Simulation summary

Rb2ScAgF6 (space group R-3), neutral Rb vacancy, 40-atom cell; PBEsol; M<sub>tot</sub> per cell: 1 μB; highest spin moment of any atom: 0.183 μB